DFT-HSE06 gives W replacing In in amorphous indium-gallium-zinc-oxygen (14.3 at.% In, 14.3 at.% Ga, 14.3 at.% Zn and 57.1 at.% O) (remark: this method failed its lab check; a learned potential made the glass; often metastable) a standard deviation over sites of the transition level above valence band (+2/+1) of 0.34 eV and a standard deviation over sites of the transition level above valence band (+3/+1) of 0.21 eV. DFT-HSE06 gives I replacing O in amorphous tantalum-oxygen (28.6 at.% Ta and 71.4 at.% O) (remark: this method failed its lab check; a learned potential made the glass) a standard deviation over sites of the transition level above valence band (+1/0) of 0.10 eV and a standard deviation over sites of the transition level above valence band (0/-1) of 0.10 eV.